[r2SCAN+D4] LiAg [P3m1], neutral Li vacancy (V_Li) (site 1 of 2), 36-atom cell, Ag-rich: formation energy = 0.63 eV
[rev-vdW-DF2] SnGe₂SeTe₂ [P3m1], neutral Se vacancy (V_Se), 24-atom cell, from the pure elements: formation energy = 2.36 eV
[GGA-PBE] TaSnS2 [P63/mmc], neutral Ta vacancy, 32-atom cell, from the pure elements (remark: doubtful: it includes the strain energy of another functional's geometry): formation energy = 4.76 eV
[PET-MAD-S 1.6 (machine-learned potential)] Au₂PbP₂ [Cmcm], neutral Au vacancy (V_Au) (3-fold site), 30-atom cell, from the pure elements: formation energy = 0.53 eV
[GGA-PBEsol] Ti₃TaSi₈ [Cm], neutral C at an interstitial site (Cᵢ), 24-atom cell, from the pure elements: formation energy = 2.49 eV
[AM05] CdInAlO₄ [R3m], neutral O vacancy (V_O) (site 2 of 4), 28-atom cell, from the pure elements (remark: doubtful: it includes the strain energy of another functional's geometry): formation energy = 4.22 eV
[GGA-PBE] TiNbAlC [P3̄m1], neutral Al vacancy (V_Al), 32-atom cell, from the pure elements: formation energy = 3.12 eV
[GGA-PBE] Nb2AsP [Cm], neutral As-on-P antisite (site 1 of 3), 36-atom cell, from the pure elements: formation energy = 0.71 eV
[PET-OMat-S (machine-learned potential)] Ru₂CoNiAl₄ [R3̄m], neutral Co antisite on the Al site (Co_Al) (14-fold site), 32-atom cell, from the pure elements: formation energy = 2.05 eV
[GGA-PBE] cubic Li₃Bi, neutral Li vacancy (V_Li) (next to 4 Bi and 4 Li), 32-atom cell, Li-rich: formation energy = 0.89 eV
[MACE-MPA-0+D3(BJ) (machine-learned potential)] YSc₂N₃ [Pmmm], neutral Sc antisite on the Y site (Sc_Y), 24-atom cell, from the pure elements: formation energy = -0.72 eV
[PET-OMAD-S (machine-learned potential)] In₃GaO₆ [R3], neutral Ga antisite on the In site (Ga_In) (site 2 of 3), 40-atom cell, from the pure elements: formation energy = -0.51 eV
[SevenNet-l3i5+D3(BJ) (machine-learned potential)] SnSi₅C₆ [P31m], neutral C vacancy (V_C) (site 3 of 3), 36-atom cell, from the pure elements: formation energy = 1.64 eV
[GGA-PBEsol] LaCuOS [P4/nmm], neutral La vacancy (V_La), 32-atom cell, from the pure elements: formation energy = 9.47 eV
[PET-OMat-S+D3(BJ) (machine-learned potential)] Sn₂S₃Se [P1̄], neutral S antisite on the Sn site (S_Sn) (site 3 of 3), 24-atom cell, from the pure elements: formation energy = 2.80 eV
[GGA-PBE] LiSbSn₂O₆ [R3], neutral Sn vacancy (V_Sn) (site 1 of 2), 30-atom cell, from the pure elements (remark: doubtful): formation energy = 2.75 eV
[r²SCAN] NiAs-type AlAs, neutral interstitial Al (Alᵢ), 72-atom cell, As-rich (remark: doubtful): formation energy = 1.44 eV
[PET-OMat-S (machine-learned potential)] ZrTi₂N₃ [P3̄m1], neutral Zr antisite on the Ti site (Zr_Ti), 24-atom cell, from the pure elements: formation energy = 0.15 eV
[GGA-PBEsol] TiGeSb [P4/nmm], neutral Sb vacancy (V_Sb), 24-atom cell, from the pure elements: formation energy = 2.86 eV
[GGA-PBEsol] In₂Al₄NAs₅ [P3m1], neutral As vacancy (V_As) (site 2 of 5), 36-atom cell, from the pure elements: formation energy = 3.49 eV
[GGA-PBE] SiGe₇ [P4̄3m], neutral H at an interstitial site (Hᵢ), 64-atom cell, Ge-rich (remark: doubtful): formation energy = 1.09 eV
[PET-OMat-S (machine-learned potential)] Ti₂SiGe [Pmmm], neutral Si vacancy (V_Si), 32-atom cell, from the pure elements: formation energy = 1.78 eV
[MACE-MPA-0 (machine-learned potential)] Ga2AlN3 [Cmc21], neutral N vacancy (site 2 of 3), 24-atom cell, from the pure elements: formation energy = 3.85 eV
[rev-vdW-DF2] Sn2PtS4Se2 [P-3m1], neutral S vacancy (next to 3 Pt), 36-atom cell, from the pure elements: formation energy = 2.28 eV
[LDA] Ga₄Se₃S [P3m1], neutral S antisite on the Se site (S_Se) (site 2 of 3), 32-atom cell, from the pure elements (remark: doubtful: it includes the strain energy of another functional's geometry): formation energy = -0.30 eV
[LDA] CdZnSSe [P3m1], neutral Se antisite on the S site (Se_S), under -1.5% of biaxial strain in the (0001) plane (on the ordered crystal's own axes), 36-atom cell, from the pure elements: formation energy = 0.33 eV
[GGA-PBE] SbAs7 [Pm], neutral Sb-on-As antisite (site 5 of 7), 64-atom cell, Sb-rich (remark: doubtful: it includes the strain energy of another functional's geometry): formation energy = 0.36 eV
[r²SCAN] LiYHfZr [P3m1], neutral Li vacancy (V_Li), 36-atom cell, from the pure elements (remark: doubtful: it includes the strain energy of another functional's geometry): formation energy = 1.00 eV
[GGA-PBEsol] Li2O [R-3m], neutral Li vacancy, under +1.6% of biaxial strain in the (111) plane, 24-atom cell, O-rich: formation energy = 0.88 eV
[GGA-PBE] GeSi₃O₈ [C2], neutral Si vacancy (V_Si) (site 2 of 2), 24-atom cell, from the pure elements: formation energy = 15.10 eV
[MACE-MPA-0 (machine-learned potential)] In₂AlSb₃ [P3m1], neutral interstitial Al (Alᵢ), 24-atom cell, from the pure elements: formation energy = 1.35 eV
[r2SCAN+D3(BJ)-ATM] MgBe₂As₂ [P3̄m1], neutral Be vacancy (V_Be), 45-atom cell, from the pure elements: formation energy = 1.37 eV